Simulation summary

According to r²SCAN, polar orthorhombic (Pca21) Hf0.5Zr0.5O2 with Ge on 9.38% of the cation sites (stress-free, one quasi-random Zr15Hf14Ge3O64 cell, single domain, axis 1 the long one and 3 along the polarization as counted from fluorite) (remark: not checked against measurements) has an effective d33,f of a film clamped by its substrate, along c of -6.20 pm/V.

According to DFT-LDA, wurtzite AlN doped with 8.33% La on the cation sites ((0001) film at +1% biaxial strain, one quasi-random Al44La4N48 cell, single domain) (remark: the same calculation in r2SCAN+rVV10 missed its lab check) has an effective piezoelectric coefficient d33,f of a clamped film along the film normal of 6.25 pm/V.

At the GGA-PBEsol level, HfO2 (Pca2₁) ((011) film at +1% biaxial strain, single domain, axis 1 the long one and 3 along the polarization as counted from fluorite) (remark: not checked against measurements) shows an effective piezoelectric coefficient d33,f of a clamped film along the film normal of -1.87 pm/V.

According to r²SCAN, AlN (wurtzite), Hf content 6.25% of cation sites, compensating cation vacancies 2.08% of cation sites ((0001) film at -2% biaxial strain, one quasi-random Al44Hf3N48 cell, single domain) (remark: the same calculation in r2SCAN+rVV10 missed its lab check) has an effective piezoelectric coefficient d33,f of a clamped film along the film normal of 3.20 pm/V.

According to r²SCAN, polar orthorhombic (Pca21) ZrO2 with La on 6.25% of the cation sites, Ge on 3.12% of the cation sites and compensating vacancies on 1.56% of the O sites (stress-free, one quasi-random Zr29La2GeO63 cell, single domain, axis 1 the long one and 3 along the polarization as counted from fluorite) (remark: not checked against measurements) has an effective d33,f of a film clamped by its substrate, along c of -2.73 pm/V.

According to r²SCAN, Pca2₁ ZrO2 with 6.25% Ti on the cation sites ((001) film at +1% biaxial strain, one quasi-random Zr30Ti2O64 cell, single domain, axis 1 the long one and 3 along the polarization as counted from fluorite) (remark: not checked against measurements) has an effective piezoelectric coefficient d33,f of a clamped film along the film normal of -5.49 pm/V.

At the r2SCAN+rVV10 level, polar orthorhombic (space group No. 29) HfO2 co-substituted with Al (6.25% of cation sites) and Sc (6.25% of cation sites) plus compensating O-site vacancies (3.12% of O sites) (stress-free, one quasi-random Hf28Al2Sc2O62 cell, single domain, axis 1 the long one and 3 along the polarization as counted from fluorite) (remark: not checked against measurements; functionals disagree widely) shows an effective d33,f of a film clamped by its substrate, along c of 2.15 pm/V.

At the GGA-PBEsol level, Pca2₁ Hf0.5Zr0.5O2 with 6.25% Ge on the cation sites ((111) film at -1% biaxial strain, one quasi-random Hf15Zr15Ge2O64 cell, single domain, axis 1 the long one and 3 along the polarization as counted from fluorite) (remark: not checked against measurements) shows an effective piezoelectric coefficient d33,f of a clamped film along the film normal of -5.27 pm/V.

According to r2SCAN+rVV10, polar orthorhombic (Pca21) HfO2 with Mg on 6.25% of the cation sites and compensating vacancies on 3.12% of the O sites ((001) film at 0% biaxial strain, one quasi-random Hf30Mg2O62 cell, single domain, axis 1 the long one and 3 along the polarization as counted from fluorite) (remark: not checked against measurements) has an effective piezoelectric coefficient d33,f of a clamped film along the film normal of -2.04 pm/V.

According to r2SCAN+rVV10, polar orthorhombic (Pca21) HfO2 with Ti on 18.8% of the cation sites (stress-free, one quasi-random Hf26Ti6O64 cell, single domain, axis 1 the long one and 3 along the polarization as counted from fluorite) (remark: not checked against measurements; functionals disagree widely) has an effective d33,f of a film clamped by its substrate, along c of -5.53 pm/V.

At the GGA-PBEsol level, Hf0.5Zr0.5O2 (Pca2₁) ((111) film at -1% biaxial strain, one quasi-random Hf16Zr16O64 cell, single domain, axis 1 the long one and 3 along the polarization as counted from fluorite) (remark: not checked against measurements) shows an effective piezoelectric coefficient d33,f of a clamped film along the film normal of -2.50 pm/V.

At the r²SCAN level, wurtzite AlN with Ca on 16.7% of the cation sites and Ti on 16.7% of the cation sites ((0001) film at 0% biaxial strain, one quasi-random Al32Ca8Ti8N48 cell, single domain) (remark: the same calculation in r2SCAN+rVV10 missed its lab check) shows an effective piezoelectric coefficient d33,f of a clamped film along the film normal of 5.67 pm/V.

According to DFT-LDA, zinc- and silicon-codoped wurtzite GaN, with 8.33% and 8.33% of cation sites occupied, respectively ((0001) film at +2% biaxial strain, one quasi-random Ga40Zn4Si4N48 cell, single domain) (remark: the same calculation in r2SCAN+rVV10 missed its lab check) has an effective piezoelectric coefficient d33,f of a clamped film along the film normal of 2.87 pm/V.

At the GGA-PBEsol level, calcium- and silicon-codoped wurtzite AlN, with 8.33% and 8.33% of cation sites occupied, respectively ((0001) film at -1% biaxial strain, one quasi-random Al40Ca4Si4N48 cell, single domain) (remark: the same calculation in r2SCAN+rVV10 missed its lab check) shows an effective piezoelectric coefficient d33,f of a clamped film along the film normal of 4.20 pm/V.

According to r²SCAN, Hf0.5Zr0.5O2:Mg (Pca2₁, 6.25% cation-site substitution, 3.12% of O sites vacant for charge balance) ((001) film at +2% biaxial strain, one quasi-random Hf15Zr15Mg2O62 cell, single domain, axis 1 the long one and 3 along the polarization as counted from fluorite) (remark: not checked against measurements) has an effective piezoelectric coefficient d33,f of a clamped film along the film normal of -3.91 pm/V.

According to GGA-PBEsol, wurtzite AlN with Sc on 8.33% of the cation sites ((0001) film at -2% biaxial strain, one quasi-random Al44Sc4N48 cell, single domain) (remark: not checked against measurements) has an effective piezoelectric coefficient d33,f of a clamped film along the film normal of 3.79 pm/V.

According to r²SCAN, wurtzite AlN with B on 4.17% of the cation sites ((0001) film at 0% biaxial strain, one quasi-random Al46B2N48 cell, single domain) (remark: the same calculation in r2SCAN+rVV10 missed its lab check) has an effective piezoelectric coefficient d33,f of a clamped film along the film normal of 3.63 pm/V.

According to r²SCAN, HfO2:Nd (Pca2₁, 6.25% cation-site substitution, 1.56% of O sites vacant for charge balance) ((111) film at 0% biaxial strain, one quasi-random Hf30Nd2O63 cell, single domain, axis 1 the long one and 3 along the polarization as counted from fluorite) (remark: not checked against measurements) has an effective piezoelectric coefficient d33,f of a clamped film along the film normal of -2.90 pm/V.

At the GGA-PBEsol level, wurtzite AlN doped with 8.33% Lu on the cation sites ((0001) film at +3% biaxial strain, one quasi-random Al44Lu4N48 cell, single domain) (remark: the same calculation in r2SCAN+rVV10 missed its lab check) shows an effective piezoelectric coefficient d33,f of a clamped film along the film normal of 11.26 pm/V.

At the r²SCAN level, wurtzite Al0.67Sc0.33N doped with 16.7% La on the cation sites ((0001) film at -3% biaxial strain, one quasi-random Al24Sc16La8N48 cell, single domain) (remark: the same calculation in r2SCAN+rVV10 missed its lab check) shows an effective piezoelectric coefficient d33,f of a clamped film along the film normal of 8.44 pm/V.

According to r2SCAN+rVV10, ZrO2:Sr (Pca2₁, 3.12% cation-site substitution, 1.56% of O sites vacant for charge balance) ((001) film at +2% biaxial strain, one quasi-random Zr31SrO63 cell, single domain, axis 1 the long one and 3 along the polarization as counted from fluorite) (remark: not checked against measurements) has an effective piezoelectric coefficient d33,f of a clamped film along the film normal of -6.65 pm/V.

At the r2SCAN+rVV10 level, ZrO2:Gd (Pca2₁, 6.25% cation-site substitution, 1.56% of O sites vacant for charge balance) ((001) film at 0% biaxial strain, one quasi-random Zr30Gd2O63 cell, single domain, axis 1 the long one and 3 along the polarization as counted from fluorite) (remark: not checked against measurements) shows an effective piezoelectric coefficient d33,f of a clamped film along the film normal of -3.32 pm/V.

According to DFT-LDA, AlN (wurtzite), Zr content 6.25% of cation sites, compensating cation vacancies 2.08% of cation sites ((0001) film at +1% biaxial strain, one quasi-random Al44Zr3N48 cell, single domain) (remark: the same calculation in r2SCAN+rVV10 missed its lab check) has an effective piezoelectric coefficient d33,f of a clamped film along the film normal of 8.82 pm/V.

According to GGA-PBEsol, N-substituted o-ZrO2 (Pca2₁, polar) with N on 3.12% of anion sites and compensating vacancies on 1.56% of O sites ((111) film at -2% biaxial strain, Zr32O61N2 cell, single domain, axis 1 the long one and 3 along the polarization as counted from fluorite) (remark: not checked against measurements) has an effective piezoelectric coefficient d33,f of a clamped film along the film normal of -3.20 pm/V.